{"compound": "monoclinic Lu2O3", "space_group": "C2/m", "method": "Boltzmann equation in r2SCAN", "share of the lattice thermal conductivity that is tunnelling between modes at 300 K by the Boltzmann equation in r2SCAN [%]": 9.10, "ratio of the best direction's lattice thermal conductivity to the worst's at 300 K by the Boltzmann equation in r2SCAN": 1.38, "lattice thermal conductivity in its worst direction at 300 K by the Boltzmann equation in r2SCAN [W/(m K)]": 4.38, "mean width of the phonons, as a share of their frequency, at 300 K by the Boltzmann equation in r2SCAN [%]": 2.99, "mean lattice thermal conductivity in r2SCAN at 300 K [W/(m K)]": 5, "measured": "Lu2O3 (cubic, Ia-3): thermal conductivity 12.5 W/(m K)"}